Calculated properties

r2SCAN gives an O atom (bonded to 1 In, 1 Ga and 1 Zn; to 2 In, 1 Ga and 1 Zn without the defect; 2.74 Å from the defect) at an O vacancy holding one H (charge +1; as H on metal; the missing O was bonded to 1 In, 2 Ga and 1 Zn; nearest metals Ga at 2.0 Å, Ga at 2.0 Å, Zn at 2.1 Å, In at 2.4 Å and Zn at 3.7 Å) in InGaZnO$_{4}$ in a low-density amorphous state at 5.24 g/cm³ (remark: not checked against measurements; a learned potential made the glass; the structure isn't a minimum in HSE06; without the cell's charged background, about 0.2 eV higher per unit of positive charge; with the core hole its sign may differ) an O 1s XPS binding energy shift (initial-state approximation) referenced to the mean of all O sites in the defect-free film of 0.12 eV and an O 1s binding energy shift without final-state effects, relative to the same atom in the absence of the defect of 0.15 eV.